Simulation summary

Calculations on gaseous SnH3(OiPr) (name: trihydrido(isopropoxo)tin) with G0W0@ωB97X-D3(BJ)//ωB97X-D3(BJ) (remark: not checked against measurements) yield an ionization energy of occupied level 2, counted from the highest, degenerate levels grouped of 10.5 eV, an ionization energy of occupied level 3, counted from the highest, degenerate levels grouped of 12.0 eV, an ionization energy of occupied level 4, counted from the highest, degenerate levels grouped of 12.7 eV, an ionization energy of occupied level 5, counted from the highest, degenerate levels grouped of 13.0 eV, an ionization energy of occupied level 6, counted from the highest, degenerate levels grouped of 13.2 eV and an ionization energy of occupied level 7, counted from the highest, degenerate levels grouped of 13.8 eV.